DFT results

Within r2SCAN+rVV10 with HSE06 band edges, Al(001) in contact with SrF2(111) is found to have an electron injection barrier of 2.87 eV.
Within r2SCAN+rVV10 with HSE06 band edges, P4/nmm InBi(001) on R-3m MgCN2(01-12) (remark: this method failed a lab check: a barrier's change between two metals on one substrate) is found to have an electron injection barrier of 3.61 eV and a hole injection barrier of 1.42 eV.
Within r2SCAN with hybrid band edges, the a-HfTiO4/GaN interface (remark: a learned potential made the glass; this method failed a lab check: barrier for electrons) is found to have a CBO (HfTiO4 relative to GaN) of 1.15 eV.
Fm-3m ZrN(100) on Fm-3m Rb2SnCl6(100) was studied in r2SCAN+rVV10 with HSE06 band edges (remark: this method failed a lab check: a barrier's change between two metals on one substrate), where its electron injection barrier equals 0.665 eV and its hole injection barrier equals 3.11 eV.
Pt(100) (Fm-3m) on a Ba2ZrS4(001) (I4/mmm) substrate was studied in r2SCAN+rVV10 with HSE06 band edges (remark: this method failed a lab check: a barrier's change between two metals on one substrate), where its electron injection barrier equals -0.499 eV and its hole injection barrier equals 1.86 eV.
R-3 Pd20Te7(01-12) on Fm-3m SrF2(110) was studied in r2SCAN+rVV10 with HSE06 band edges (remark: this method failed a lab check: a barrier's change between two metals on one substrate), where its electron injection barrier equals 4.32 eV and its hole injection barrier equals 4.76 eV.
PtSe2(0001) (P-3m1) on an AlGaN2(110) (Pmc21) [wurtzite (10-10)] substrate was studied in r2SCAN+rVV10 with HSE06 band edges (remark: this method failed a lab check: a barrier's change between two metals on one substrate), where its electron injection barrier equals 2.59 eV and its hole injection barrier equals 1.80 eV.
Within r2SCAN+rVV10 with HSE06 band edges, Pt(100) (Fm-3m) on an InN(10-10) (P63mc) substrate, lattice match 3 (remark: this method failed a lab check: a barrier's change between two metals on one substrate) is found to have an electron injection barrier of -0.457 eV and a hole injection barrier of 1.14 eV.
Y on AlGaAs2(001) was studied in r2SCAN with HSE06 band edges (remark: this method failed a lab check: a barrier's change between two contacts on one III–V crystal; this method failed a lab check: a barrier's change between two nitrides or other such compounds on Si or Ge), where its electron injection barrier equals 0.338 eV and its hole injection barrier equals 1.40 eV.
Within r2SCAN+rVV10 with HSE06 band edges, monolayer MoSi2N4 on VSe2 (remark: this method failed a lab check: a barrier's change between two contacts, against spectra) is found to have an electron injection barrier of 1.57 eV and a hole injection barrier of 0.810 eV.
Within r2SCAN+rVV10 with HSE06 band edges, In(110) (I4/mmm) on an Al2O3(0001) (R-3c) substrate (remark: this method failed a lab check: a barrier's change between two metals on one substrate) is found to have an electron injection barrier of 4.92 eV and a hole injection barrier of 3.28 eV.
Within r2SCAN+rVV10 with HSE06 band edges, TaSe3(001) (P21/m) on a HfSe2(0001) (P-3m1) substrate (remark: this method failed a lab check: a barrier's change between two metals on one substrate) is found to have an electron injection barrier of 0.686 eV and a hole injection barrier of 0.313 eV.
Pt(110) (Fm-3m) on an AlInAs2(112) (P-4m2) [zincblende (110)] substrate, lattice match 3 was studied in r2SCAN+rVV10 with HSE06 band edges (remark: this method failed a lab check: a barrier's change between two metals on one substrate), where its electron injection barrier equals 0.624 eV and its hole injection barrier equals 0.774 eV.
Within r2SCAN+rVV10 with HSE06 band edges, MoP(10-10) (P-6m2) on a CaS(100) (Fm-3m) substrate (remark: this method failed a lab check: a barrier's change between two metals on one substrate) is found to have an electron injection barrier of 2.00 eV and a hole injection barrier of 1.40 eV.
C2/m Ni3Sn4(001) on I-42d AgGaTe2(103) was studied in r2SCAN+rVV10 with HSE06 band edges (remark: this method failed a lab check: a barrier's change between two metals on one substrate), where its electron injection barrier equals 0.585 eV and its hole injection barrier equals 0.474 eV.
Ti2AlN(0001) (P63/mmc) on a ThO2(111) (Fm-3m) substrate was studied in r2SCAN+rVV10 with HSE06 band edges (remark: this method failed a lab check: a barrier's change between two metals on one substrate), where its electron injection barrier equals 1.10 eV and its hole injection barrier equals 4.93 eV.
Ta2N(10-10) (P-31m) on a Bi4Si3O12(100) (I-43d) substrate was studied in r2SCAN+rVV10 with HSE06 band edges (remark: this method failed a lab check: a barrier's change between two metals on one substrate), where its electron injection barrier equals 2.08 eV and its hole injection barrier equals 2.76 eV.
Within r2SCAN+rVV10 with HSE06 band edges, Cu(001) in contact with BaO(001) is found to have an electron injection barrier of 1.25 eV.
In experiments on Au on Ga2O3 (β), the Schottky barrier for electrons is 1.71 eV (1.1e+17 carriers per cm³, n-type, e-beam evaporated contact, ideality factor 1.09, inhomogeneous barrier, I-V). Au(111) (Fm-3m) on a Ga2O3(0001) (R-3c) substrate was studied in r2SCAN+rVV10 with HSE06 band edges (remark: this method failed a lab check: a barrier's change between two metals on one substrate), where its electron injection barrier equals 2.21 eV and its hole injection barrier equals 2.42 eV.
the CoSi2(110)–1L arsenene interface was studied in r2SCAN+rVV10 with HSE06 band edges (remark: the sheet didn't stay whole; this method failed a lab check: a barrier's change between two contacts, against spectra), where its electron injection barrier equals 0.737 eV and its hole injection barrier equals 1.37 eV.
Sb(0001) (R-3m) on an In6WO12(11-20) (R-3) substrate was studied in r2SCAN+rVV10 with HSE06 band edges (remark: this method failed a lab check: a barrier's change between two metals on one substrate), where its electron injection barrier equals 1.33 eV and its hole injection barrier equals 2.39 eV.
Within r2SCAN+rVV10 with HSE06 band edges, Hf5Ge3(10-10) (P63/mcm) on a CdP2(100) (Pna21) substrate (remark: this method failed a lab check: a barrier's change between two metals on one substrate) is found to have an electron injection barrier of 0.641 eV and a hole injection barrier of 1.48 eV.
Within r2SCAN+rVV10 with HSE06 band edges, R-3m Sb(01-15) on C2/c CaAl4O7(11-1) (remark: this method failed a lab check: a barrier's change between two metals on one substrate) is found to have an electron injection barrier of 2.96 eV and a hole injection barrier of 2.92 eV.
Ru(0001) in contact with polar orthorhombic hafnia-structured ZrO2(210) was studied in r2SCAN+rVV10 with HSE06 band edges, where its electron injection barrier equals 2.35 eV.